First-principles data

| crystal | space group | system | theory | result |
|---|---|---|---|---|
| tetragonal ordered Cs₁.₅K₀.₅PtH₂ | No. 115 | - | WC | volume 27 Å^3/atom |
| tetragonal ordered Hf₀.₅Ti₁.₅MoPt | No. 107 | (110) in-plane biaxial strain of +2.4% | DFT-r2SCAN | mean density of states in a window of roughly ±0.2 eV centred on EF 0.596 states/eV per atom; ΔE vs. the undeformed cell 14.76 meV atom⁻¹; average in-plane normal stress (+ tensile, − compressive) 6.199 GPa |
| orthorhombic NbO₄Tl₃ | No. 44 | at 4 GPa | DFT-HSE06 | calculated bandgap energy 2.8 eV |
| tetragonal ordered AlP₀.₈Sb₀.₂ | No. 119 | - | PET-OMat-S (machine-learned potential) | enthalpy of formation -0.5 eV/atom |